Simulation summary

optB88-vdW on rev-vdW-DF2 geometries predicts that an ordered monolayer of the carboxylic acid C3H6O2 (R-COOH → RCOO* + ½ H2, R = ethyl) on bare Ag(111) (3.97 molecules per nm², 2 per cell) (remark: not checked against measurements) has a reaction energy per molecule (from the uncoated surface and the gas, negative if favourable) of -0.57 eV.